| Compound | Symmetry | System | Functional | Remark | Result |
|---|---|---|---|---|---|
| gaseous MoEt⁻ | - | quintet, anion of: ethylmolybdenum | ωB97M-V//ωB97X-D3(BJ) | the singlet is spin-contaminated, so the true gap may differ much | quintet-to-singlet electronic energy change 0.79 eV |
| adsorption system of SbCl₃ on hydroxylated Al₂O₃(0001) (α phase), 15.3 bridging OH nm^-2 | - | undissociated, 0.73 molecules/nm² | RPBE-D3//r2SCAN+rVV10 | not checked against measurements | electronic adsorption energy ΔE_ads, exothermic negative -0.98 eV |
| formation of [Fe(CN)₃(H₂O)₃]⁻ from [Fe(CN)₂(H₂O)₄] and CN⁻ in aqueous solution with release of H₂O | - | ligand, in any protonation state: cyanide | PBE0-D3(BJ)/SMD//B3LYP-D4 with no outer waters | the same calculation in ωB97M-V/SMD missed its lab check; the method's mean absolute error on like measurements is 8.8 log units; a species may have a lower form | common logarithm of the equilibrium binding constant at 25 °C 6.9 |
| In(PH₃)⁺ formation from gas-phase InCl(PH₃) (e⁻ + InCl(PH₃) → In(PH₃)⁺ + Cl + 2e⁻) | - | - | ωB97M-V//ωB97X-D3(BJ) | not checked against measurements | thermodynamic threshold (T = 0 K) 9.70 eV |
| single Na atom on freestanding 1H-TaS₂ monolayer with an S divacancy formed by removing the top and bottom S atoms of one column | - | at the relaxed adatom position | rev-vdW-DF2 | the same calculation in r2SCAN+rVV10 missed its lab check | magnitude of z relative to the sheet midplane 2.96 Å |
| clean Cu(111) | - | full inhibitor layer of 1-hexyne (bound by BuCCH → C6H9* + ½ H2), supercell area 1.48 nm², surface density 6.1 molecules per nm² | r2SCAN+rVV10 | - | widest pinhole diameter upon removal of the most weakly adsorbed molecule 2.9 Å; vdW surface coverage fraction 0.98; diameter of the widest gap between adsorbed molecules 0.3 Å; average elevation of the molecules' outermost atoms above the surface 8.3 Å |
| the gas-phase ligand exchange Al(C2H5)3 + Al(CH3)3 → Al(C2H5)2(CH3) + Al(C2H5)(CH3)2 | - | - | CCSD(T)//ωB97X-D3(BJ) | not checked against measurements | ΔrH(298 K) -0.2 kJ mol⁻¹ |
| amorphous SiOCN (hydrogen content 11 at.%, cell composition Si₄₀O₄₀N₁₈C₁₀H₁₄) | - | one H2 molecule, lowest-energy interstitial site of one cell, centre 2.33 Å from the nearest pristine host atom, shortest nonbonded contact H···H 2.34 Å, static configuration | r2SCAN+rVV10 | the glass is a bond-switching model | total Bader charge of the molecule 0.00 e; bond distance within the molecule 0.748 Å; Δr_max of the host atoms 0.03 Å; glass strain energy 0.00 eV |
| amorphous Si₃N₄ film surface with NH₂ and NH site densities of 4.3 and 4.3 nm⁻², respectively | - | tricarbonyl(trimethylenemethane)ruthenium adsorbed on a full inhibitor layer of dichlorodimethylsilane (bound by SiMe2Cl2 + H* → SiC2H6Cl* + HCl; 2.6 per nm²), less one molecule per cell,, 1.16 nm² supercell, gas pressure 10 Pa | transition-state theory on ωB97M-V//r2SCAN+rVV10 | not checked against measurements; one patch of a glass that a learned potential made; the slab has a lower form; with estimated vibrations | log10(θ) at adsorption-desorption equilibrium for the intact molecule, 250 °C, reactions ignored -8.2 |
| Nb | Im-3m | ⟨100⟩ edge dislocation, Burgers vector ⟨100⟩, line along ⟨011⟩, glide plane (011), dipole array with cores 21 Å apart | DFT (PBEsol) | not checked against measurements | (ΔV/V_bulk)_min of the atomic Voronoi cells at the core -10.2 %; maximum change in atomic Voronoi volume relative to bulk at the dislocation core 24.0 % |
| amorphous ternary oxide containing indium and gallium in a mole ratio of 1 to 1 | - | O atom (bonded to 1 In and 2 Ga; 3.02 Å from the defect) at an O vacancy (charge 0; the missing O was bonded to 3 Ga; nearest metals Ga at 1.5 Å, Ga at 1.7 Å, Ga at 2.5 Å, In at 3.0 Å and Ga at 3.3 Å) | HSE06 on r2SCAN geometries | such values missed their lab check; a learned potential made the glass | nuclear quadrupole coupling constant C_Q of ¹⁷O 5.98 MHz |
| borosilicate glass with an atomic ratio B:Si = 4:15 (modeled as Si₃₀B₈O₇₂) | - | reaction Si-O + H2O → Si-OH + H-O of one molecule with one Si-O bond, at a typical Si–O–Si linkage of 140°, breaking bond 1.63 Å, target Si bonded to 4 O, leaving O to 2 Si | r2SCAN on r2SCAN+rVV10 geometries | the same calculation in r2SCAN+rVV10 missed its lab check on reaction energies; the glass is a bond-switching model | reaction energy relative to the gas-phase molecule and the pristine glass (negative = exothermic) 0.59 eV |
| dissociative (e,2e) reaction of gas-phase BHF leading to neutral BH and the F⁺ ion | - | - | B2GP-PLYP-D3(BJ)//ωB97X-D3(BJ) | not checked against measurements | thermodynamic threshold (T = 0 K) 23.80 eV |
| WSi₂ (tungsten disilicide) | I4/mmm, no. 139 | Sn_Si center | r2SCAN meta-GGA | - | Bader charge on Sn 0.25 e; Sn magnetic moment 0.0 Bohr magnetons; defect relaxation volume 9.4 Å3; shortest tin-tungsten distance 2.66 Å; shortest tin-silicon distance 2.67 Å |
| TiNiSi-type LaPdSn | - | r2SCAN-relaxed structure, b < a < c | r2SCAN meta-GGA | - | a-axis ρ₀λ figure of merit in the constant-mean-free-path approximation 24.8 ×10⁻¹⁶ Ω m²; ρ₀λ product along b (constant mean free path approximation) 14.8 ×10⁻¹⁶ Ω m²; (ρ₀λ)_c, constant mean free path 25.7 ×10⁻¹⁶ Ω m²; ρλ (constant λ, from direction-averaged σ) 20.4 ×10⁻¹⁶ Ω m² |
| the gas-phase dissociative electron attachment e⁻ + LaH(vinyl)2 → LaH(vinyl)⁻ + C2H3 | - | - | r2SCAN-D4//ωB97X-D3(BJ) | not checked against measurements | thermodynamic threshold (T = 0 K) 2.47 eV |
| adsorbed cyclo-CH₂CH₂CH₂CH₂CHCH on the (211) surface of iridium | - | - | r2SCAN+rVV10//rev-vdW-DF2 | the same calculation in rev-vdW-DF2 missed its lab check on binding energies | harmonic Gibbs free energy of adsorption at 10 Pa and 200 °C -1.21 eV; harmonic Gibbs free energy of adsorption at 10 Pa and 300 °C -0.94 eV; harmonic Gibbs free energy of adsorption at 10 Pa and 400 °C -0.67 eV |
| hydrogenated amorphous silicon carbon nitride (SiCN:H) with 21 at.% H (model composition Si₄₆N₃₂C₂₆H₂₈) | - | reaction Si-H + NH3 → Si-NH2 + H2 of one molecule with one Si-H bond, at one 1.49 Å bond picked for a low transition state, with the attacked Si bonded to 1 H and 3 C, and the leaving H to 1 Si, at the transition state | r2SCAN+rVV10 | the glass is a bond-switching model; other bonds change too; the highest of 2 saddles | imaginary-mode wavenumber with the rest of the host held rigid 163 cm⁻¹; distance between the attacked Si and the leaving H 2.11 Å; distance between the attacked Si and the N of the molecule 1.94 Å; separation between the incoming molecule's N and the transferred H 1.02 Å; distance of the transferred hydrogen atom from the leaving hydrogen atom 2.09 Å |
| Ir/Ti/Ir via interface, fcc Ir(111) on both sides, with 7 atomic planes of hcp Ti(0001) | - | lowest layer named first, shared in-plane supercell holding 16:13:16 surface cells, peak strain 1.8%, angle between close-packed rows across the lower interface 14°, across the upper 14°, metal on the two sides in twinned orientations | r2SCAN meta-GGA | an idealized interface | plane-to-plane distance from the topmost titanium layer to the first iridium layer above it 2.17 Å; smallest Ti–Ir nearest-neighbour separation across the upper Ti/Ir interface 2.38 Å |
| gaseous MoO2(OH)2 | - | - | PBE0-D3(BJ) | - | molecular dipole 2.44 D; E(HOMO) -9.25 eV; calculated H-L gap 7.00 eV; vibrational zero-point energy 87.0 kJ mol⁻¹; S°(298 K) 337 J/(mol K); harmonic wavenumber of the strongest infrared band 3900 cm⁻¹ |
| the reaction CH3C(O)2CHC(CH3)O* + O* → CH3C(O)2CHC(CH2)O* + OH* on Mo(110) | - | - | RPBE//rev-vdW-DF2 | not checked against measurements | reaction energy with each species adsorbed separately 0.67 eV |
| amorphous indium gallium zinc oxide with an atomic ratio of In:Ga:Zn = 4:2:3 | - | H atom (of a hydroxyl; nearest O at 1.010 and 1.66 Å; its O has Ga at 1.93 Å (which has 4 O), In at 2.28 Å (6 O)) at interstitial H (charge +1; as a hydroxyl; nearest metals Ga at 2.4 Å, In at 2.7 Å, Ga at 2.8 Å, In at 2.8 Å and In at 2.8 Å) | LAK on r2SCAN geometries | such values missed their lab check, which had only other elements; a learned potential made the glass | electric quadrupole coupling constant C_Q of the ²H nucleus 0.168 MHz; quadrupolar asymmetry 0.05 |
| reaction SOF₄(g) + e⁻ → SF₄⁻(g) + O(g) | - | - | CCSD(T)//ωB97X-D3(BJ) | not checked against measurements | thermodynamic threshold (T = 0 K) 2.22 eV |
| a 4-atom Al cluster on α-cristobalite SiO2(101) with 4.9 single silanols per nm² | - | unreacted with the surface | DFT (PBEsol) | the same calculation in r2SCAN+rVV10 missed its lab check; may include a change of the surface itself; rests on an intact structure that is metastable against reacting with the surface; the flat form isn't level | energy of the heaped or upright form less the flat-lying form -0.10 eV |
| pre-reaction complex of the gas-phase ligand exchange HfCl₄ + SiH(CH₃)₃ → HfHCl₃ + SiCl(CH₃)₃ | - | multiplicity = 1 | ωB97X-D3(BJ) | - | Hf–Cl distance (bond broken in the reaction) 2.34 Å; Mayer bond order for the hafnium–chlorine bond that undergoes cleavage in the reaction 1.09; Si–H distance (bond broken in the reaction) 1.51 Å; Mayer bond order for the silicon–hydrogen bond that undergoes cleavage in the reaction 0.67; r_Hf–H (bond formed during the reaction) 2.13 Å; Hf-H Mayer bond order (bond formed by the reaction) 0.22 |
| CH3CH(CH3)C(CH3)CH3 adsorbed on Ru(0001) | - | - | rev-vdW-DF2 | this method missed its lab check; some starts fell apart, so it may be short-lived | formation energy w.r.t. CH₄(g) + H₂(g) 3.17 eV |
| beta-gallium oxide | - | Ti_Ga center, most stable configuration of each charge state | HSE06 hybrid DFT | not checked against measurements | algebraically smallest eigenvalue of Pij, the elastic dipole tensor, in the +1 charge state with EF at the valence-band edge (positive if the crystal expands) 0.6 eV; P2 (principal elastic dipole components ordered P1 ≤ P2 ≤ P3, positive = expansive), q = +1, EF = E_VBM 1.3 eV; maximum principal elastic dipole, charge +1, EF − E_VBM = 0 (positive for expansion) 1.8 eV |
| Si–O bond-breaking reaction of Si(OH)₂F-OSi(OH)₃ (SiO₂ cluster model) in water with NH₂OH as the O-nucleophile | - | 3 extra explicit H2O, [etchant] = 1 M, associative pathway | ωB97M-V/SMD//B3LYP-D4 | this method missed its lab check; in ωB97M-V/SMD it lies below a neighboring minimum, so is no barrier from that side | free energy of the second transition state (3 hydrogen transfers) with respect to the isolated reactants at 25 °C 66.1 kJ mol⁻¹ |
| gas-phase reaction MoOF4 + Si(OH)(OSiH3)3 → Mo(OSi(OSiH3)3)(OH)F4 | - | second reactant: a molecular model of a lone silanol; surface modeled: silica | transition-state theory with Eckart tunneling on PW6B95-D3(BJ)//ωB97X-D3(BJ) (ωB97X-V for some structures) | not checked against measurements | log10 k at 100 °C (high-pressure limit, k in cm³ molecule⁻¹ s⁻¹) -26.9; log10 k at 200 °C (high-pressure limit, k in cm³ molecule⁻¹ s⁻¹) -24.8; log10 k at 300 °C (high-pressure limit, k in cm³ molecule⁻¹ s⁻¹) -23.3; log10 k at 400 °C (high-pressure limit, k in cm³ molecule⁻¹ s⁻¹) -22.3 |
| WN (tungsten mononitride) | Pm3̄m, no. 221 | fluorine trapped by the tungsten vacancy, 3 W neighboring F, with off-lattice displacement of host N | r2SCAN+rVV10 on rescaled r2SCAN geometries | not checked against measurements; the lowest interstitial has a host atom off its site, which may take a high barrier to reach; in the undisturbed crystal it would dissolve less, bind to vacancies much more strongly and perhaps move faster | Eb of interstitial F to the vacancy (no ZPE, Eb > 0 for attraction) 3.36 eV; F–vacancy binding energy (relative to interstitial F, positive for attraction, with r2SCAN ZPE correction) 3.36 eV |
| amorphous indium gallium zinc oxide with an atomic ratio of In:Ga:Zn = 1:3:2 | - | Ga atom (bonded to 5 O; 3.46 Å from the defect) at interstitial H (charge -1; as H on metal; nearest metals Ga at 1.6 Å, Zn at 1.8 Å, Ga at 3.0 Å, Ga at 3.3 Å and Zn at 3.4 Å) | r2SCAN meta-GGA | such values missed their lab check; a learned potential made the glass; usually not the lowest form at this charge; the sign means little, as η is near 1 | ⁷¹Ga quadrupolar coupling constant C_Q -13.2 MHz; quadrupolar asymmetry 0.99 |
| clean Rh(111) | - | Cl atom (bonded to 3 Rh of the surface) of reacted SiCl4 (split into Cl3Si (on Rh) and Cl (on Rh)), surface concentration Γ = 1.01 nm⁻² | RPBE ΔSCF on r2SCAN+rVV10 geometries | its lab check passed, but had no case like this; other products may be lower | Cl 2p3/2 core-level binding energy relative to EF (calibrated against one experimental peak) 198.71 eV |